Calculated properties

Compound & System & Functional & Remark & log₁₀ of the uptake selectivity ratio, TiN(100) over HfO$_2$, at 150 °C & log₁₀ of the uptake selectivity ratio, TiN(100) over HfO$_2$, at 250 °C & log₁₀ of the uptake selectivity ratio, TiN(100) over HfO$_2$, at 350 °C \\
\hline
TiN(100) (bare) versus OH-terminated a-HfO$_2$ at 6.7 per nm² & initial uptake of tetrakis(dimethylamido)hafnium after the inhibitor butylphosphonic acid (100 Pa; a full layer wherever it stays), at 10 Pa precursor & transition-state theory on rev-vdW-DF2//r2SCAN+rVV10 (no better than guessing on published processes) & this method missed its lab check on sticking probabilities; first steps on ideal surfaces, not a film's selectivity; one patch of a glass that a learned potential made; this approach missed its lab check on selectivity; uptake on HfO2 is rough; uptake on TiN(100) may be too low & -79.2 & -64.0 & -53.7 \\